NbTaHfSi6 (P2)
functional: MACE-MPA-0 (machine-learned potential)
incompressibility: 212 GPa

VMo3S8 (Pmm2)
functional: PBE+D3(BJ)
mean atomic volume: 17.0 Å³ per atom

rutile SnO2 (P4_2/mnm), external pressure of 4 GPa
functional: PBEsol
hole effective mass mh* harmonically averaged over directions: 1.352 mₑ

Ge2Bi2STe4 (Cm)
functional: PET-OMAD-S (machine-learned potential)
enthalpy of formation: -0.11 eV per atom